Calculated properties

formula, case, functional, remark, relative energy of the product (separated reactants = 0) [eV], product energy relative to the separated reactants at the best site found [eV]
(100) silicon with a 2×1 dimer reconstruction and every dimer atom singly Cl-terminated, "etch step (*Ge)(*Si)SiCl2 + Cl2(g) → (*Ge)SiCl3 + *SiCl (Cl2 breaking the Si-Si back bond; once the site has reacted with 1 Cl2; Ge in place of one of the site's Si neighbours), 1.18 nm² cell", rev-vdW-DF2//r²SCAN+rVV10, not checked against measurements; includes the strain of a crowded layer, -2.22, -2.55